crystal, case, theory, work function [eV]
Fe2Co, "(001) film, about 12 Å thick ({110} on the underlying cubic axes), with Mn for the outermost Fe", vdW-DF-C09, 4.78